{"formula": "Ru3Cr3La4O18", "sg": "P-3", "xc": "r2SCAN meta-GGA", "highest magnetic moment on any atom [Bohr magnetons]": 2.22, "magnetization [T]": 0.00, "energetic preference for ferromagnetism over the lowest-lying alternative ordering [meV per magnetic atom]": -264.8}
{"formula": "cadmium(II) carbonate (CdCO3)", "sg": "Pnma", "xc": "r2SCAN meta-GGA", "crystallographic density Dx [g cm⁻³]": 5.30, "energy above the convex hull of competing phases [meV atom⁻¹]": 90, "cohesive energy per atom [eV per atom]": 4.86, "measured": "CdCO3 (otavite, R-3c): density 4.96 g/cm³ (synthetic)"}